rev-vdW-DF2 on r²SCAN+rVV10 geometries gives one He atom in amorphous SiO2 of low density (at one cell's lowest site, centred 3.09 Å from the nearest atom of the undisturbed glass, closest contact He to O 3.10 Å) (remark: not checked against measurements; the glass is a bond-switching model) a solution energy (from the free gas, negative if bound) of -0.04 eV.
HSE06 on r²SCAN geometries predicts that a Zn atom (bonded to 3 O; 3.21 Å from the defect) at interstitial H (charge +1; as a hydroxyl; nearest metals Zn at 2.4 Å, Ga at 2.6 Å, Ga at 2.6 Å, In at 3.1 Å and Zn at 3.2 Å) in amorphous InGaZnO4 of low density (5.53 g/cm³) (remark: such values missed their lab check; a learned potential made the glass; the sign means little, as η is near 1) has a quadrupole coupling C_Q of ⁶⁷Zn of -50.6 MHz.